1. AlB2-type tantalum diboride (No. 191): DFT-PBE electronic DOS in a window of about ±0.2 eV centered on the Fermi energy 0.344 states/eV per atom, Fermi velocity averaged over the Fermi surface 8.546 10⁵ m/s
2. orthorhombic La2Ni3Si6 (No. 63): DFT-PBE E_form -0.56 eV atom⁻¹
3. orthorhombic Cd4HgS5 (No. 44), (001) plane strained biaxially by +3%, remaining dimensions unchanged: HSE06+D3(BJ) theoretical minimum vertical band gap 1.588 eV
4. rhombohedral bismuth (No. 166): vdW-DF-C09 (remark: doubtful) electronic DOS in a window of about ±0.4 eV centered on the Fermi energy 0.187 states/eV per atom
5. Al6N5P (Cm): MACE-MPA-0 (machine-learned potential) cell volume per atom 12.1 A^3/atom
6. Ga3P2As (Cc): DFT-PBEsol mean distance d_avg of the 4 nearest atoms from the Ga site 2.386 Å
7. orthorhombic VGeAl (No. 43): DFT-PBEsol ρ 5.858 g/cm³, mean distance to the closest neighbouring atom 2.553 Å, lattice parameter along the a axis 4.832 Å, length of lattice vector b 8.619 Å, unit-cell parameter c 8.198 Å, mean distance d_avg of the 10 nearest atoms from the Al site 2.685 Å
8. Zr3TiO8 (Pmm2): rSCAN (remark: doubtful: it includes the strain energy of another functional's geometry) E_form -3.62 eV atom⁻¹
9. hexagonal CaGa2 (No. 194), +2% biaxial strain parallel to (0001): DFT (r2SCAN) strain perpendicular to the (0001) plane -1.363 %
10. rhombohedral Ta4Mo2RuCo (No. 166): MACE-MPA-0 (machine-learned potential) elastic stiffness coefficient c44 118.8 GPa, Poisson's ratio from the Hill-averaged bulk and shear moduli 0.317, polycrystalline longitudinal sound velocity 5.522 km/s, transverse elastic wave velocity in the polycrystal 2.860 km/s, Debye temperature from elastic constants 378.7 K
11. rhombohedral Ge2C3 (No. 160), -3% biaxial strain parallel to (0001): GFN1-xTB (tight binding) cell volume per atom 10.9 A^3/atom
12. W3SnS7Se (P3m1): PBE+D3(BJ) E_form -0.64 eV atom⁻¹
13. rhombohedral GaAl6As6Sb (No. 160), -1% biaxial strain parallel to (0001): PET-OMat-S+D3(BJ) (machine-learned potential) E_strained − E_unstrained 2.213 meV per atom, avg. in-plane stress (+ = tension) -1.507 GPa
14. trigonal Pt2SSe3 (No. 156): rev-vdW-DF2 E_form -0.39 eV atom⁻¹
15. TiNbCAl (R3m): MS2 cell volume per atom 14.2 A^3/atom
16. tetragonal NbZrC2 (No. 123): DFT (r2SCAN) electronic DOS in a window of about ±0.2 eV centered on the Fermi energy 0.288 states/eV per atom, Fermi velocity averaged over the Fermi surface 7.238 10⁵ m/s